Cs2K2Ni3F10 (cesium potassium nickel fluoride) (space group No. 139) by r²SCAN+rVV10 -> total magnetic moment per atom 0.00 μB per atom
Cu2(HCO3)(NO3)3 (space group No. 4) by r²SCAN+U+rVV10 -> density 2.78 g cm⁻³, E_compound − E_competing phases 22 meV per atom